Computed values

crystal, symmetry, system, functional, result
TiRuSi, "Pnma, orthorhombic", -, PET-OMat-S (machine-learned potential), formation energy per atom -0.81 eV atom⁻¹
Ni2B, "I4/mcm, tetragonal", -, GGA-PBEsol, density of electronic states g(E) within roughly 0.2 eV on either side of the Fermi level 0.604 states/eV per atom
HfZrMoN3, P3m1, "neutral Zr vacancy (site 1 of 2), 48-atom cell", DFT-LDA, average outward relaxation of the first-neighbor shell around the defect 0.046 angstrom; largest atomic shift in the host crystal 0.072 angstrom
TiNbSi4, "F222, orthorhombic", "Zr atom occupying a Nb lattice site, site fraction 1/6", PET-OMat-S (machine-learned potential), substitutional energy 0.31 eV